Crystal	Symmetry	Case	Theory	Remark	Result	lab value
tetradymite-type Sb2SeTe2	R-3m	sheet, 1 layer	HSEsol	-	valence band maximum below the vacuum level 5.22 eV	-
indium pyrosilicate (110)	C2/m	film thickness 10.4 Å	GGA-PBEsol	-	surface formation energy 0.91 J/m²	-
rock-salt calcium monoselenide	-	-	BLYP	doubtful: it includes the strain energy of another functional's geometry	enthalpy of formation -2.14 eV/atom	formation enthalpy = -383.1 kJ/mol (powder, 298.15 K, aqueous solution calorimetry)
FeCo₅ intermetallic	P-6m2	Ni-for-Co substitution (Ni_Co) (site 3 of 3), 20% Ni substitution	GGA-PBEsol	-	electronic density of states near the Fermi level (within about 0.4 eV) 1.123 states/eV per atom; spin polarization P close to the Fermi level -38.50 %; total magnetic moment per cell 9.221 μB; largest atomic spin magnetic moment 2.156 μB	-